[RPBE//rev-vdW-DF2] loss of one H atom from adsorbed CH3CH2OH to the Rh(111) surface, leaving CH3CHOH* and H*, at a CH2CHCH2 precoverage of 3.0 per nm², in-plane cell area 1.01 nm² (remark: the reactant is unbound in this method, so this means little): activation barrier relative to the adsorbed reactant = 1.09 eV
[rev-vdW-DF2] conversion of adsorbed H2O to adsorbed OH plus adsorbed hydrogen on Ru(0001) covered beforehand by 2.9 TMM per nm², 1.02 nm² cell, tmm: trimethylenemethane (remark: this method missed its lab check on clean surfaces' barriers): activation barrier relative to the adsorbed reactant = 0.56 eV, transition-state energy relative to the separately adsorbed products = 1.06 eV, apparent activation energy relative to the gas-phase reactant = 0.38 eV
[optB88-vdW//rev-vdW-DF2] reaction AlH3(N(CH3)3)* → AlH3* + N(CH3)3* on Mo(110) precovered with 8.0 Cl per nm², in-plane cell area 1.12 nm² (remark: the same calculation in rev-vdW-DF2 missed its lab check on clean surfaces' barriers; the layer rearranges into a higher form than its reference, and a lower one may exist; it may split as it lands; the barrier may be too high, as the path starts above the reactants' lowest state; only an estimate, as no saddle converged): activation barrier relative to the adsorbed reactant = 2.24 eV
[rev-vdW-DF2] the reaction Ir(Me-amd)(CO)2* → Ir(Me-amd)(CO)* + CO* on Ir(111) precovered with 5.0 C2H5 per nm², 1.61 nm² cell, Me-amd: N,N'-dimethylacetamidinate (remark: this method missed its lab check on clean surfaces' barriers): activation barrier relative to the adsorbed reactant = 0.32 eV, apparent activation energy relative to the gas-phase reactant = -0.99 eV, ETS(covered) − ETS(clean), both relative to the gas phase = 2.33 eV